Computed values

[HSE06 hybrid DFT] missing O atom with F added, near the boundary of amorphous Al₂O₃ on amorphous InGaZnO₄, within non-crystalline Al₂O₃, 0.6 Å from interface no. 1 (remark: one site in one model; a lower structure may be missing; not checked against measurements): passivation reaction energy referenced to F₂ molecules, with the Fermi level at mid-gap of amorphous InGaZnO₄ (negative = exothermic) = -2.52 eV, energy change on passivation from HF, evolving 1/2 H₂, with the Fermi level at midgap of amorphous InGaZnO₄ (exothermic < 0) = 0.38 eV
[r2SCAN meta-GGA] missing O atom with 2 F atoms added, near the boundary of amorphous SiO₂ on amorphous InGaZnO₄, within non-crystalline InGaZnO₄, 6.4 Å from interface no. 1 (remark: one site in one model; a nearby site is lower; a lower state of another sort isn't counted; a lower structure may be missing; not checked against measurements): passivation reaction energy referenced to F₂ molecules, with the Fermi level at mid-gap of amorphous InGaZnO₄ (negative = exothermic) = -6.28 eV, ΔE for passivation by 2 HF with H₂ released, negative if exothermic, EF at mid-gap of a-InGaZnO₄ = -0.64 eV